Simulation summary

atomic F on the Si-terminated hexagonal MoSi2(10-11) surface, weakest-bound F at 5.6 atoms/nm² (4/cell), most stable site, others still adsorbed
functional: rev-vdW-DF2
height of F above the clean surface's top atoms: 2.16 Å
distance from F to the nearest Si: 1.62 Å
distance from F to the nearest other F of the layer: 2.53 Å
Bader charge of F: -0.82 e